Within HSE06, Hf6PtC4 [C2/m, monoclinic] is found to have a computed band gap of 0.00 eV.

Sm2(CN2)3 [C2/m] was studied in r²SCAN, where its lattice thermal conductivity in its best direction at 300 K by the Boltzmann equation in r2SCAN equals 11.24 W/(m K).

Pa3Al [I4/mmm] was studied in the Boltzmann equation for a metal (on r2SCAN's electron-phonon coupling, with PBEsol's spin-orbit correction), where its mean free path of electrons at 300 K in r2SCAN, with any correction for spin-orbit coupling equals 4.5 nm, its phonon-limited resistivity at 300 K in r2SCAN, with any correction for spin-orbit coupling equals 27.50 μΩ cm, its resistivity at 300 K of a square wire 8 nm wide in r2SCAN, with any correction for spin-orbit coupling equals 36.2 μΩ cm, its Drude lifetime of the electrons at 300 K equals 10.6 fs, its ratio of the highest to the lowest resistivity by direction in r2SCAN, with any correction for spin-orbit coupling equals 1.58 and its phonon-limited resistivity at 300 K along the best direction in r2SCAN, with any correction for spin-orbit coupling equals 24.14 μΩ cm.

Within r²SCAN, Sc2MgRh5B2 [P4/mbm, tetragonal] is found to have a density of 8.06 g/cm³, an energy above competing phases of -44 meV/atom, a cohesive energy of 5.79 eV/atom and a states at Fermi level of 0.40 per eV per atom.